Computed values

| Compound | Space group | System | Functional | Remark | Result | experiment |
|---|---|---|---|---|---|---|
| InBiSb2Te6 | - | sheet | HSE06 | doubtful | ionization potential (IP) 5.5 eV | - |
| SnO | #31 | isolated sheet, 2 monolayers | PBE+D3(BJ) | - | conduction band minimum below the vacuum level 3.1 eV | SnO (P4/nmm): electron affinity = 3.8 eV (printed film about 4 nm thick, UPS) |
| Ni2CuAl | Pmm2 | (110) surface, 8.3 Å film | r2SCAN | - | workfunction 4.8 eV | - |
| (100)-oriented InScO3 surface | #12 | t_film = 5.7 Å | MACE-MPA-0 (machine-learned potential) | - | surface energy γ 0.8 J m-2 | - |
| TaWO4 | Cmmm | (010) surface, 10.7 Å film | PBE | - | surface energy γ 1.4 J m-2 | - |
| Ti3MoAl8 | #38 | neutral vacancy on the titanium sublattice (site 3 of 3), supercell size: 36 atoms | r2SCAN | - | mean outward relaxation of the nearest neighbours around the defect -0.036 Å; largest displacement of a host atom 0.080 Å | - |
| RuPt4 | #139 | - | PBEsol | - | mean density of states in a window of roughly ±0.4 eV centred on EF 1.291 states/eV per atom | - |
| YNi3Rh2 | #191 | - | rSCAN | doubtful | volume 15 Å3/atom | - |
| MoAs | #109 | phosphorus substitutional on arsenic, +0.5% equibiaxial strain parallel to (001), P doping level 10% | PBEsol | - | mean density of states in a window of roughly ±0.4 eV centred on EF 0.643 states/eV per atom | - |
| spinel Sn3N4 | Fd-3m | neutral Sn vacancy (6-fold site), 28-atom cell | mBJ | doubtful: the moment doesn't fit the electron count, so bands are partly filled on this k-mesh | total spin magnetic moment of the cell 4.114 μB; maximum spin magnetic moment on a single atom 0.587 μB | - |
| ZnSnPAs | P3m1 | neutral Sn vacancy, 36-atom cell | PBEsol | - | mean outward relaxation of the nearest neighbours around the defect -0.294 Å; largest displacement of a host atom 0.404 Å | - |
| HgZnS2 | P3m1 | - | PBEsol | - | a-axis lattice constant 3.948 Å; lattice parameter c 6.576 Å | - |